Simulation summary

bulk LaCl3 [P63/m], etch reaction LaCl3(s) + 3 iPrOH(g) → La(OiPr)3(g) + 3 HCl(g); ωB97M-V//r2SCAN+rVV10 (remark: only r2SCAN+rVV10 has a lab check's verdict); overall reaction energy, normalized per atom removed 5.57 eV
*(CH$_3$)$_3$CNH$_2$ → *CH$_3$C(CH$_2$)(CH$_3$)NH$_2$ + *H on CH$_2$CHCH$_2$*-precovered Ru(0001), 2.9 CH$_2$CHCH$_2$* nm⁻², 1.02 nm² cell; RPBE//rev-vdW-DF2; transition-state energy relative to that on the clean surface, both referenced to the gas phase 1.13 eV